DFT (r2SCAN) predicts that ordered Hf$_{0.5}$Zr$_{0.5}$Al$_2$ (F-43m) has a free-carrier plasma frequency of 1.6 eV, a root-mean-square Fermi velocity of 0.32 ×10⁶ m/s, a total density of states at E$_F$ (spin up + spin down) of 0.17 per eV per atom, an electron-phonon coupling strength of 0.07, a transport electron-phonon coupling constant of 0.08 and a median phonon energy weighted by α_tr²F(ω)/ω of 20 meV.

DFT (r2SCAN) gives ZnMoN$_2$ (P6$_3$mc) (at a temperature of 600 K) a wavenumber below which vibrational modes carry 50% of the heat current of 157 1/cm and a wavenumber below which vibrational modes carry 90% of the heat current of 272 1/cm.